PBE gives N3 Nb2 Zr1 [Immm] a density of states within about 0.2 eV of the Fermi level of 0.389 states/eV per atom.
PBEsol gives Cd2 Zr1 [I4/mmm] (under biaxial strain of +3% in the (001) plane) a density of states within about 0.2 eV of the Fermi level of 0.701 states/eV per atom, a mean Fermi velocity of 4.887 10⁵ m/s, an energy relative to the unstrained cell of 10.74 meV/atom and a mean in-plane stress, positive in tension of 2.908 GPa.
PBEsol gives Hf1 P1 [P6₃/mmc] a density of states within about 0.2 eV of the Fermi level of 0.540 states/eV per atom and a mean Fermi velocity of 4.433 10⁵ m/s.
PBEsol predicts that As1 Ca1 Mn2 P1 [P3m1] (at p = 4 GPa) has a density of states within about 0.2 eV of the Fermi level of 0.536 states/eV per atom and a largest spin moment on one atom of 3.111 μB.
PBEsol predicts that α-MnTe (remark: doubtful) has a density of states within about 0.2 eV of the Fermi level of 0.186 states/eV per atom.
PBE predicts that Zn2Cu [Fd-3m] has a density of states within about 0.2 eV of the Fermi level of 0.218 states/eV per atom.
PBE gives La2PdZn [P4/mmm] a density of states within about 0.2 eV of the Fermi level of 0.999 states/eV per atom and a mean Fermi velocity of 3.667 10⁵ m/s.
rev-vdW-DF2 predicts that Cu1 In1 Ni1 Sn1 [Pmn2₁] has a density of states within about 0.2 eV of the Fermi level of 0.387 states/eV per atom.
WC gives Fe4 Mn1 [I4/mmm] (under biaxial strain of +1% in the (001) plane) (remark: doubtful) a density of states within about 0.2 eV of the Fermi level of 0.960 states/eV per atom, a spin polarisation near the Fermi level of 7.50 % and a largest spin moment on one atom of 2.433 μB.
SCAN predicts that Hg1 Pb4 Rh1 [I422] (+1.5% axial strain in the [100] direction) has a density of states within about 0.2 eV of the Fermi level of 0.555 states/eV per atom.
rVV10 gives Pt2 Si3 [P6₃/mmc] a density of states within about 0.2 eV of the Fermi level of 0.317 states/eV per atom.
PBEsol gives Au1 Co1 In1 Zr1 [P4mm] a density of states within about 0.2 eV of the Fermi level of 0.634 states/eV per atom and a mean Fermi velocity of 3.547 10⁵ m/s.